| crystal | case | theory | remark | result |
|---|---|---|---|---|
| a-InGaZnO$_{4}$ model prepared by cooling at 270 K/ps | Zn atom (bonded to 4 O at 1.89 to 2.11 Å) (the 2nd highest in coupling of 3 such), quenched, defect-free, sample ID 8 | r2SCAN with semicore states | such values missed their lab check; a learned potential made the glass | ⁶⁷Zn quadrupolar coupling constant C_Q 29.1 MHz |
| amorphous mixed oxide of indium, gallium and zinc in the atomic proportions 1:3:6 | Zn atom (bonded to 5 O; to 4 O without the defect; 3.63 Å from the defect) at an O vacancy (charge +2; the missing O was bonded to 1 Ga and 3 Zn; nearest metals Zn at 2.0 Å, Zn at 2.5 Å, Zn at 2.7 Å, Ga at 2.8 Å and Ga at 3.1 Å) | HSE06 on r2SCAN geometries | such values missed their lab check; a learned potential made the glass; includes a lasting rearrangement of the glass | ⁶⁷Zn quadrupolar coupling constant C_Q 23.2 MHz |
| amorphous mixed oxide of indium, gallium and zinc in the atomic proportions 3:1:2 | Zn atom (bonded to 4 O at 1.96 to 2.02 Å), quenched, defect-free, sample ID 1 | r2SCAN with semicore states | such values missed their lab check; a learned potential made the glass | ⁶⁷Zn quadrupolar coupling constant C_Q -8.6 MHz |
| amorphous In-Zn-O with In:Zn = 1:3 | Zn atom (neighbours O at 2.01, 2.13, 2.15, 2.26 and 2.34 Å; H at 1.71 Å; nearest metal Zn at 2.82 Å; 1.71 Å from the defect) at interstitial H (charge -1; as H on metal; nearest metals Zn at 1.7 Å, Zn at 1.7 Å, In at 2.6 Å, Zn at 2.8 Å and Zn at 3.0 Å) | r2SCAN | such values missed their lab check; a learned potential made the glass; usually not the lowest form at this charge; includes a lasting rearrangement of the glass | ⁶⁷Zn quadrupolar coupling constant C_Q 14.2 MHz; η$_{Q}$ 0.56 |
| amorphous mixed oxide of indium, gallium and zinc in the atomic proportions 1:1:4 | Zn atom (bonded to 3 O and 1 H; to 4 O without the defect; 1.74 Å from the defect) at an O vacancy holding one H (charge +1; as H on metal; the missing O was bonded to 1 Ga and 2 Zn; nearest metals Zn at 1.9 Å, Ga at 1.9 Å, Zn at 2.3 Å, Zn at 3.5 Å and In at 3.6 Å) | LAK on r2SCAN geometries | such values missed their lab check; a learned potential made the glass | ⁶⁷Zn quadrupolar coupling constant C_Q 12.7 MHz |